With MACE-MPA-0 (machine-learned potential), we obtain for the Al₂CuCo(110) surface (space group No. 123) (12.2 Å thick layer) a surface energy of 1.5 J/m2.

Calculations on C substituting for P (site 3 of 5) in GaAl4P5 (space group Cm) (1 in 15) with optB88-vdW (remark: doubtful: it includes the strain energy of another functional's geometry) yield a substitution energy of 2.5 eV.

Calculations on the MnCaSi(100) surface (space group No. 129) (9.7 Å thick layer) with r²SCAN+rVV10 yield a density of states within about 0.2 eV of the Fermi level of 0.618 states/eV per atom, a spin polarisation near the Fermi level of 1.21 % and a largest spin moment on one atom of 3.027 μB.

Calculations on the (100) surface of ZrO2 (space group P42/nmc) (3.6 Å film) with PBE0@PBE yield an ionization potential of 7.7 eV.

With PBE+D3(BJ), we obtain for a F substitutional on O (site 2 of 4) in PtRhO₄ (space group No. 156) (1 in every 16 substituted) a density of states within about 0.4 eV of the Fermi level of 0.516 states/eV per atom.

With DFT (PBEsol), we obtain for the (010) face of Ge₂Sb₂Te₅ (GST-225) (space group No. 8) (6.0 Å thick layer) a mean distance to the nearest neighbour of 2.736 Å, a distance between the film's outermost nuclei of 3.619 Å and a shortest distance between two atoms of 2.682 Å.

With PBE0@PBE, we obtain for SnGeO₄ (space group No. 113) a theoretical band gap of 3.1 eV.

Calculations on a Br substitutional on S (3-fold site) in Chevrel-phase SnMo₆S₈ (1 in every 16 substituted) with DFT (PBE) yield a substitution energy of 0.4 eV.

With DFT-LDA, we obtain for GeBiSbTe₄ (space group No. 11) a hole mass (harmonic mean over directions) of 0.064 m_e.

With DFT-LDA, we obtain for V₂CrTiO₈ (space group No. 12) a largest spin moment on one atom of 2.202 μB.

With DFT-LDA, we obtain for a (100) slab of Al₂Ga₂P₃Cl₃ (about 10 Å thick, orientation given in the ordered crystal's axes, with nitrogen in place of the outermost phosphorus) an electron affinity of 4.6 eV.

Calculations on Cd substituting for Li in Li2AgP (space group P63/mmc) (25% Cd) with DFT (PBEsol) yield a density of states within about 0.4 eV of the Fermi level of 0.204 states/eV per atom.

With DFT-LDA, we obtain for a neutral Sn monovacancy (site 2 of 2) in Sn₂ZnCdO₆ (space group No. 146) (40-site supercell) a net spin moment of the cell of 4 μB and a largest spin moment on one atom of 0.553 μB.

With PBE+D4, we obtain for neutral P on the As site in Al₂PAs (space group No. 156) (36-atom simulation cell, with respect to the elemental phases) (remark: doubtful: it includes the strain energy of another functional's geometry) a formation energy of -0.3 eV.

With DFT (PBEsol), we obtain for the VTiSi₄(010) surface (space group No. 38) (5.2 Å thick layer) a surface energy of 2.2 J/m2.

Calculations on the (100) surface of CoCu2 (space group I4/mmm) (3.7 Å film) with DFT (r2SCAN) (remark: doubtful: it includes the strain energy of another functional's geometry) yield a surface energy of 2.0 J/m2.